DFT-r2SCAN predicts that Sr3Pd4Sn2 (C2/m) has a hyperbolic window width of 0.53 eV and an absorptive part ε2 of the interband dielectric function averaged from 800 to 2500 nm of 25. DFT-r2SCAN gives Mg14ZnGa (P-6m2) a hyperbolic window width of 0.00 eV and an absorptive part ε2 of the interband dielectric function averaged from 800 to 2500 nm of 89. DFT-r2SCAN predicts that Y3AsSe2 (P-3m1) has a hyperbolic window width of 0.00 eV and an absorptive part ε2 of the interband dielectric function averaged from 800 to 2500 nm of 0.76. DFT-r2SCAN predicts that LaMg11Zn (C2/m) has a hyperbolic window width of 0.00 eV and an absorptive part ε2 of the interband dielectric function averaged from 800 to 2500 nm of 62. r2SCAN+rVV10 gives Y4GeSbSe2 (P2/m) a hyperbolic window width of 0.00 eV and an absorptive part ε2 of the interband dielectric function averaged from 800 to 2500 nm of 2.9. DFT-r2SCAN gives Au7GeBi2 (P-4m2) a hyperbolic window width of 0.00 eV and an absorptive part ε2 of the interband dielectric function averaged from 800 to 2500 nm of 75. DFT-r2SCAN predicts that SrPtSn (P-62m) has a hyperbolic window width of 0.00 eV and an absorptive part ε2 of the interband dielectric function averaged from 800 to 2500 nm of 25. r2SCAN+U+rVV10 predicts that Tl2Cu3Br8 (C2/m) has a hyperbolic window width of 0.00 eV and an absorptive part ε2 of the interband dielectric function averaged from 800 to 2500 nm of 11.